Ta (Im-3m), kink in a ledge lying along [1-11] on the (110) surface plane, unreconstructed, from the vicinal (15 10 -3) surface with kinks 10.4 Å apart and terraces 9.1 Å wide / PBEsol / reduction in kink energy due to relaxation 157 meV / number of missing neighbors within 3.41 Å per kink, in excess of those of the straight step 0.67